formula & case & method & remark & result \\
\hline
Ga2O3 with an amorphous structure & O atom (neighbours Ga at 1.83 Å (which has 4 O), Ga at 1.91 Å (5 O), Ga at 2.05 Å (5 O); 2.73 Å from the defect) at an O vacancy holding one H (charge 0; as H on metal; the missing O was bonded to 4 Ga; nearest metals Ga at 1.7 Å, Ga at 2.2 Å, Ga at 2.2 Å, Ga at 2.3 Å and Ga at 3.4 Å) & HSE06 on r2SCAN geometries & a learned potential made the glass; this form is never the stable one in HSE06 & s contribution to the local spin moment in the PAW sphere 0.010 electrons; l = 1 projected spin population in the atom's PAW augmentation sphere 0.039 electrons \\
amorphous InGaZnO4 of low density (4.75 g/cm³) & In atom (neighbours O at 2.09, 2.17, 2.19, 2.34, 2.36 and 2.40 Å; nearest metal Ga at 3.00 Å; 5.04 Å from the defect) at an O vacancy holding one H (charge 0; as H on metal; the missing O was bonded to 2 In and 1 Zn; nearest metals In at 2.1 Å, Zn at 2.2 Å, In at 2.4 Å, Ga at 3.1 Å and Ga at 3.8 Å) & LAK on r2SCAN geometries & a learned potential made the glass; it may ionize in a larger cell; this form is never the stable one in HSE06 & s contribution to the local spin moment in the PAW sphere 0.012 electrons; l = 1 projected spin population in the atom's PAW augmentation sphere 0.006 electrons; on-site d spin population (PAW sphere) 0.000 electrons \\